DFT results

At the r²SCAN+rVV10 level, the reaction P2(g) → P2* (adsorption of a growth species) on bare InP (110) surface (lateral cell size 1.47 nm²) shows a shortest bond from the adsorbed P to the surface's P of 2.28 Å and a shortest bond from the adsorbed P to the surface's In of 2.63 Å.